compound; case; method; remark; nearest-neighbour Fe–F distance, charge state -1 [Å]
sellaite (magnesium fluoride); point defect Feᵢ; DFT-HSE06; the guest may have taken a host atom's site; 2.12